Computed values

Q: What does r2SCAN give for tetragonal RuRh$_{2}$Ga$_{3}$ (P4/mmm)?
A: The superconducting transition temperature for μ* = 0.10 is 0.00 K and the superconducting transition temperature for μ* = 0.16 is 0.00 K.